Computed values

We ran PET-MAD-S 1.6 (machine-learned potential) on ScWN3 (Pmc21) and found that its mean atomic volume is 12 Å3/atom.
We ran DFT-HSE06 on Pd3Se2 (R32) and found that its formation enthalpy is -0.4 eV/atom.
We ran DFT-HSE06 on CuCo<sub>3</sub>Nb<sub>2</sub> (R-3m, rhombohedral) and found that its formation enthalpy is 0.4 eV/atom.
When BaVSSe2 (Amm2) (no spin) is calculated with vdW-DF-cx (remark: doubtful: it includes the strain energy of another functional's geometry), the energy relative to the ferromagnetically initialized configuration is 39.56 meV per V atom.